1. hexagonal Al₃V₃N₈ in #174, using the Ga₃V₃N₈ cell parameters: DFT (LDA) DOS within ~0.4 eV of EF 0.173 states/eV per atom
2. monoclinic In₆AsSb₅ in #8, using the Ga₆AsSb₅ cell parameters: DFT-PBEsol DOS within ~0.4 eV of EF 0.495 states/eV per atom
3. cubic V₃Al₂N in #213, biaxially strained by +3% in the (001) plane: revPBE DOS within ~0.4 eV of EF 0.652 states/eV per atom
4. hexagonal Nb₅Si₃, biaxially strained by -3% in the (112̄0) plane: DFT-PBE (remark: doubtful: the average over energy may be far from the value at the Fermi level itself, and can even change the other way) DOS within ~0.4 eV of EF 0.676 states/eV per atom